Crystal; Space group; Case; Functional; Result
cobalt monogermanide; Pnma, No. 62; -2% biaxial strain in the (010) plane; PET-OMAD-S (machine-learned potential); lowest optical phonon at the zone centre (negative if imaginary) 104.5 cm⁻¹
carbon dioxide; P4_2/mnm, No. 136; -; PBEsol+D3(BJ); lowest optical phonon at the zone centre (negative if imaginary) 119.6 cm⁻¹
NbRh3 intermetallic; Pm-3m, No. 221; -1.5% biaxial strain in the (110) plane; DFT-PBEsol; lowest optical phonon at the zone centre (negative if imaginary) 150.6 cm⁻¹
CaMg2S3 (calcium magnesium sulfide); Immm, No. 71; -; DFT-PBEsol; "lowest optical phonon at the zone centre (negative if imaginary) 139.5 cm⁻¹; mean electronic relative permittivity 5.473; mean lattice thermal conductivity at 300 K 6.188 W/(m K); mean lattice thermal conductivity at 300 K with a single isotope of each element 6.297 W/(m K); long-wavelength refractive index (mean over directions) 2.340"
ZnGa2GeO6; P-3m1, No. 164; -; PET-MAD-S 1.6+D3(BJ) (machine-learned potential); "lowest optical phonon at the zone centre (negative if imaginary) 45.90 cm⁻¹; mean lattice thermal conductivity at 300 K 14.28 W/(m K); lattice thermal conductivity across the c axis at 300 K 20.50 W/(m K); lattice thermal conductivity along the c axis at 300 K 1.845 W/(m K); mean lattice thermal conductivity at 300 K with a single isotope of each element 14.58 W/(m K)"
BaP3 (barium phosphide); C2/m, No. 12; -; DFT-HSE06; lowest optical phonon at the zone centre (negative if imaginary) 69.10 cm⁻¹
TaNb3Mo4 intermetallic; Pmmm, No. 47; +1.6% uniaxial strain along [010], other dimensions held; DFT-PBEsol; lowest optical phonon at the zone centre (negative if imaginary) 94.39 cm⁻¹
Pb4SSe2Te; R3m, No. 160; at 3 GPa; DFT-PBEsol; lowest optical phonon at the zone centre (negative if imaginary) 43.25 cm⁻¹
Hg4S3Te; Amm2; on the lattice of Cd4S3Te; Stillinger-Weber (force field); lowest optical phonon at the zone centre (negative if imaginary) 45.52 cm⁻¹
TaNbCr4 intermetallic; F-43m, No. 216; on the lattice of HfNbCr4; DFT-PBEsol; lowest optical phonon at the zone centre (negative if imaginary) 153.9 cm⁻¹
Cs2YbCl4 (cesium ytterbium chloride); I4/mmm, No. 139; at 1.5 GPa; DFT-PBEsol; lowest optical phonon at the zone centre (negative if imaginary) 42.28 cm⁻¹
Nb2CuC (niobium copper carbide); R-3m, No. 166; on the lattice of Nb2AuC; DFT-PBEsol; lowest optical phonon at the zone centre (negative if imaginary) 87.70 cm⁻¹
CoNiCuSn2; P3m1; -; CHGNet 0.3.0 (machine-learned potential); lowest optical phonon at the zone centre (negative if imaginary) 62.28 cm⁻¹
MgZr3N (magnesium zirconium nitride); Pmmm, No. 47; -2.4% biaxial strain in the (100) plane; DFT-r2SCAN; lowest optical phonon at the zone centre (negative if imaginary) 143.3 cm⁻¹
wolframite-type indium orthovanadate; P2/c, No. 13; +0.75% biaxial strain in the (100) plane; DFT-PBEsol; "lowest optical phonon at the zone centre (negative if imaginary) 91.43 cm⁻¹; mean electronic relative permittivity 6.951; long-wavelength refractive index (mean over directions) 2.637"
In2SiBi2; C2/m, No. 12; -; DFT-PBEsol; lowest optical phonon at the zone centre (negative if imaginary) 21.09 cm⁻¹